Formula  Case  Theory  Remark  Result
pristine Ru(0001)  C atom (bonded to 3 H and Si; one of 6 alike) of intact adsorbed SiMe3(NHSiMe3), adsorption density 0.99 nm⁻²  r2SCAN on r2SCAN+rVV10 geometries  at best metastable, as a reacted form is lower  ground-state q_Bader(C) -0.68 e; range of initial-state C 1s core-level shifts among like atoms (max − min) 0.61 eV
amorphous InGaZnO4 (a-InGaZnO4)  Ga atom (with a share of the trapped electrons; neighbours O at 1.88, 1.90 and 1.92 Å; nearest metal Ga at 2.65 Å; 3.6 Å from the defect) at an O vacancy holding one H (charge -1; as H on metal; the missing O was bonded to 1 In and 2 Zn; nearest metals Zn at 1.9 Å, In at 2.2 Å, Zn at 2.4 Å, Ga at 3.0 Å and Zn at 3.5 Å)  HSE06 on r2SCAN geometries  such values missed their lab check; a learned potential made the glass; metals trap two of the electrons, and in HSE06 such forms are almost never as stable as charge +1; the sign means little, as η is near 1  ⁷¹Ga QCC (C_Q) -20.3 MHz; asymmetry parameter of the nuclear quadrupole interaction 0.99